{"compound": "Y2MgCo2", "space_group": "P4/mbm, no. 127", "method": "DFT (r2SCAN)", "mean Bader charge (Y) [e]": 1.44, "mean Bader charge (Mg) [e]": 0.84, "mean Bader charge (Co) [e]": -1.86}
{"compound": "Sr2Fe2O5", "space_group": "Fmmm, no. 69", "method": "r²SCAN+U", "mean Bader charge (Sr) [e]": 1.60, "mean Bader charge (Fe) [e]": 1.79, "mean Bader charge (O) [e]": -1.36}
{"compound": "Ca2TiPt3Si4", "space_group": "P-4m2", "method": "DFT (r2SCAN)", "mean Bader charge (Ca) [e]": 1.42, "mean Bader charge (Ti) [e]": 1.35, "mean Bader charge (Pt) [e]": -1.92, "mean Bader charge (Si) [e]": 0.39}
{"compound": "CsEuO2", "space_group": "P63/mmc, no. 194", "method": "DFT (r2SCAN)", "mean Bader charge (Cs) [e]": 0.78, "mean Bader charge (Eu) [e]": 1.99, "mean Bader charge (O) [e]": -1.39}
{"compound": "MgMn2B6", "space_group": "Immm, no. 71", "method": "DFT (r2SCAN)", "mean Bader charge (Mg) [e]": 1.70, "mean Bader charge (Mn) [e]": 0.75, "mean Bader charge (B) [e]": -0.54}
{"compound": "C17H17N3O", "space_group": "P21, no. 4", "method": "r²SCAN+rVV10", "mean Bader charge (C) [e]": 0.11, "mean Bader charge (H) [e]": 0.05, "mean Bader charge (O) [e]": -1.11, "mean Bader charge (N) [e]": -0.52}
{"compound": "PbCu2(SeO3)2Br2", "space_group": "Cmcm, no. 63", "method": "r²SCAN+U", "mean Bader charge (Pb) [e]": 1.37, "mean Bader charge (Cu) [e]": 1.26, "mean Bader charge (Se) [e]": 2.07, "mean Bader charge (Br) [e]": -0.65, "mean Bader charge (O) [e]": -1.12}
{"compound": "RhIrPd", "space_group": "Pmmn, no. 59", "method": "DFT (r2SCAN)", "mean Bader charge (Rh) [e]": 0.09, "mean Bader charge (Ir) [e]": -0.03, "mean Bader charge (Pd) [e]": -0.06}